AlV2O4 (P212121) by r2SCAN+U -> crystal density 4.33 g/cm³, energy above the convex hull of competing phases 88 meV per atom